Computed values

Task: estimate the r2SCAN+rVV10 result for Mo3VS6Se2 [P-6m2].
Answer: electronic DOS in a window of about ±0.4 eV centered on the Fermi energy 0.057 states/eV per atom, spin polarization near the Fermi level -31.85 % and maximum site-projected spin moment 1.027 μB